Crystal, System, Method, Remark, Quadrupole coupling C_Q of ¹⁷O [MHz]
InGaZnO₄ with an amorphous structure, "O atom (bonded to 1 In and 2 Ga; 4.00 Å from the defect) at interstitial H (charge +1; as a hydroxyl; nearest metals Zn at 2.5 Å, Zn at 2.5 Å, In at 2.6 Å, Zn at 2.7 Å and Ga at 3.1 Å)", HSE06 on r2SCAN geometries, such values missed their lab check; a learned potential made the glass; includes a lasting rearrangement of the glass, 5.18